hydrogen loss from adsorbed CCHCHCHCC (CCHCHCHCC* → CCCHCHCC* + H*) on the Si/Ti-terminated C54-TiSi2(131) slab with bulk axes a < b < c | harmonic transition-state theory on RPBE//rev-vdW-DF2 (remark: the surface itself rearranges; a much lower path may exist) | log10 of the forward rate constant in s⁻¹ (200 °C) -1.7 | log10 of the forward rate constant in s⁻¹ (300 °C) 0.9 | log10 of the forward rate constant in s⁻¹ (400 °C) 2.8 | log10 of the backward rate constant in s⁻¹ (300 °C, per site at unit coverages) 2.3
SiO2 on Si0.75Ge0.25(001) strained to Si, Si dangling bond (backed by two Si and one Ge, a model of the Pb1 centre) near the interface, 1.0 Å into the Si0.75Ge0.25 from interface 1, total charge 0, reaction: Si-F → bare Si + F in a nearby bond | HSE06 + transition-state theory with a kT/h prefactor (remark: one path at one site in one model; the bonds that change differ from those named; not checked against measurements) | log10 of the forward rate per second (at 125 °C) -15.6 | log10 of the forward rate per second (at 400 °C) -3.7 | log10 of the reverse rate per second (at 125 °C) 8.1 | log10 of the reverse rate per second (at 400 °C) 10.3
gas-phase dissociative ionization e⁻ + AsMe2(OSiMe3) → AsMe2⁺ + OSiMe3 + 2 e⁻ | ωB97M-V//ωB97X-D3(BJ) (remark: not checked against measurements) | thermochemical threshold energy at 0 K 11.50 eV
reaction NiI* → Ni* + I* on Ni/Si-terminated NiSi(010) (axes b < a < c) | optB88-vdW//rev-vdW-DF2 (remark: the same calculation in rev-vdW-DF2 missed its lab check) | activation barrier from the adsorbed reactant 0.26 eV